{"compound": "zinc blende AlAs", "space_group": "F-43m", "system": "hydrogen interstitial defect (H_i), defect charge of +1", "method": "r2SCAN", "remark": "rough, as an atom is too loosely held to be harmonic", "k_stretch(H–As) for the nearest As [eV/Å²]": 12.6, "k_stretch(H–Al) for the nearest Al [eV/Å²]": 1.5, "bond-stretching force constant between hydrogen and its 2nd closest aluminum atom [eV/Å²]": 0.2, "H–Al bond-stretching force constant k (3rd–4th closest Al atoms) [eV/Å²]": 0.2, "k_stretch(H–As) for the 2nd–3rd closest As atoms to H [eV/Å²]": 0.5, "H–As stretching force constant for the 4th nearest As atom [eV/Å²]": 0.5}